DFT results

trigonal Mg<sub>2</sub>SiO<sub>4</sub> (P-3m1), N<sub>O</sub> defect (site 1 of 2), sublattice concentration 1/24; SevenNet-l3i5 (machine-learned potential); substitutional energy: 5.46 eV
Mg2GeSiN4 (Pc), O substituting for N (site 4 of 4), 1 in 16; PBE; total magnetization of the cell: 1 Bohr magnetons; maximum site-projected spin moment: 0.662 Bohr magnetons